Calculated properties

1. NbRuN in P4/nmm: HSE06 theoretical bandgap 0.00 eV
2. CdSnP2 chalcopyrite, +1.8% shear strain between [110] and [001]: AK13 CBM effective mass 0.15 m0; vs measured: unstrained CdSnP2 (chalcopyrite, I-42d): electron mass = 0.036 m_e (300 K)
3. TiMo2AlC2 in P63/mmc: r2SCAN atomic volume 12.1 Å³/atom
4. Pd9NiAg2 in P4/mmm: PBEsol unit-cell edge length a 3.884 Å, c-axis lattice parameter 11.56 Å, crystal density 11.73 g/cm3, average distance from each atom to its closest neighbor 2.704 Å, minimum first-shell coordination distance d_min of Ni 2.661 Å, maximum distance from Ni to its first-shell neighbors 2.746 Å
5. U2OsC2 in I4/mmm, +2.4% biaxial strain in the (001) plane: r2SCAN (remark: doubtful; without LO-TO splitting) highest phonon wavenumber at q = 0 (without LO–TO splitting) 614 cm⁻¹
6. YZnIn in P-6m2: r2SCAN density of states within about 0.2 eV of the Fermi energy 0.571 states/eV per atom, ⟨v_F⟩ 5.675 10⁵ m/s, relative energy E_rel (reference: C2/m structure) -2.32 meV/atom
7. Ba3La6CoIr2 in P-31m: PBEsol B_0 23 GPa
8. Mg2Y2O5 in P63/mmc: r2SCAN atomic volume 14.2 Å³/atom